compound, symmetry, case, method, remark, result, measured
Nb2Se, P4/nmm, -, r2SCAN+D3(BJ), -, lattice constant a 3.383 Å; lattice constant c 9.816 Å; density 7.827 g/cm³; mean distance to the nearest neighbour 2.710 Å; mean distance from Se to its 5 nearest neighbours 2.688 Å, -
CsRbMg2Bi2, P4mm, "neutral Bi monovacancy (V_{Bi}) (site 1 of 2), periodic cell with 24 atoms", DD-r2SCANH, -, largest spin moment on one atom 0.021 μB, -
Ca3HfZr2N6 (100) surface, C2/m, slab thickness = 21.1 Å, DFT-r2SCAN, -, theoretical smallest direct gap 0.833 eV, -
Pt5Se7Te3, P1, "Sb replacing Te (Sb_{Te}) (site 3 of 3), 1-in-6 replacement", r2SCAN+rVV10, -, density of states within about 0.4 eV of the Fermi level 0.239 states/eV per atom, -
Zn2SnSiN4, Pmn21, -, DFT-r2SCAN, -, electron effective mass 0.22 m_e, -
dihafnium selenide (Hf2Se), -, "film, in (0001) orientation,, ~12 Å thick, outermost Hf replaced by Sn", MS1, -, density of states within about 0.2 eV of the Fermi level 0.395 states/eV per atom, -
Sc2SiSe, Cmcm, "(001) surface, 3.7 Å film", DFT-PBEsol, -, work function 3.40 eV, -
Cu2ZnSnSe3Te, Cm, -, HSE12, -, density of states within about 0.4 eV of the Fermi level 0.006 states/eV per atom, -
MoRuAl4, Cmmm, -, WC, doubtful: it includes the strain energy of another functional's geometry, formation energy -0.34 eV/atom, -
CaCu2As2, P4/nmm, -, DFT-PBEsol, -, bulk modulus 91 GPa, -
Hg2TeBr3, P21/c, "neutral Te monovacancy (V_{Te}), relative to the pure elements, supercell of 24 atoms", r2SCAN+rVV10, doubtful: it includes the strain energy of another functional's geometry, formation energy 1.35 eV, -
Ca2Y4HfTiP8, C2/m, -, DFT-PBEsol, -, density of states within about 0.4 eV of the Fermi level 0.195 states/eV per atom; energy of mixing from CaY2HfP4 and CaY2TiP4 in the P2/m structure 1.754 meV/atom, -
La3Pt4Ge2, C2/m, -, r2SCAN+SOC, doubtful: it includes the strain energy of another functional's geometry, formation energy -1.14 eV/atom, -
PdPt2Sb2 (10-11) surface, R-3m, slab thickness = 10.3 Å, DFT-r2SCAN, -, mean distance to the nearest neighbour 2.610 Å; distance between the film's outermost nuclei 9.256 Å; shortest distance between two atoms 2.561 Å, -
Zr2CrIr2CuAl2, P-4m2, -, r2SCAN+rVV10, -, density of states within about 0.4 eV of the Fermi level 0.301 states/eV per atom; spin polarisation near the Fermi level 50.04 %; largest spin moment on one atom 3.315 μB, -
Ni6In2N, Fm-3m, "neutral In monovacancy (V_{In}), periodic cell with 36 atoms", DFT (LDA), "doubtful: the average over energy may be far from the value at the Fermi level itself, and can even change the other way", density of states within about 0.4 eV of the Fermi level 0.647 states/eV per atom, -
PtAgF4, Fmmm, "Cd replacing Ag (Cd_{Ag}), 1-in-4 replacement", DFT-HSE06, doubtful: it relaxed to a cell whose proportions differ from the given one's by over 8%, density of states within about 0.4 eV of the Fermi level 0.229 states/eV per atom, -
MgAu4Zn2Al (10-10) surface, R-3m, slab thickness = 5.2 Å, PET-OMat-S (machine-learned potential), -, surface energy 0.54 J/m2, -
Cu2CoGeO5, C2/m, -, DFT-HSE06, doubtful, magnetic moment 0.33 μB/atom, -
Sn2GeSi, P21/m, "(001) surface, 14.0 Å film, hydrogen-capped", HSE12s, -, ionization potential 4.78 eV, -
hexagonal tungsten disilicide, P6222, "Sn replacing Si (Sn_{Si}), dopant: Sn, 5.56%", DFT-HSE06, -, theoretical widest gap near the Fermi level 0.326 eV; theoretical gap between filled and empty levels 0.326 eV, "WSi2 (hexagonal, P6222): band gap = 0.4 eV (film, thermal gap from intrinsic region above 800 K, metastable phase, sheet resistivity vs temperature)"
CaSn2S5, P-1, "(110) surface, 7.7 Å film", vdW-DF, -, electron affinity 5.44 eV, -
AlBAs2 (11-20) surface, R3m, slab thickness = 9.2 Å, PET-MAD-S 1.6 (machine-learned potential), -, surface energy 0.66 J/m2, -
CaOCl, C2/m, "two-dimensional (2D) nanosheet, 1-layer slab", MACE-MPA-0+D3(BJ) (machine-learned potential), -, cleavage energy 0.23 J/m2, -